Computed values

C2H2 adsorption complex on clean Co(0001), coverage 1.19 per nm², intact by r2SCAN+rVV10 -> shortest C_ads–Co_surf bond distance 2.00 angstrom, largest change in C-C bond length on adsorption 0.190 angstrom, largest-magnitude change in C-H bond length on adsorption (signed) 0.030 angstrom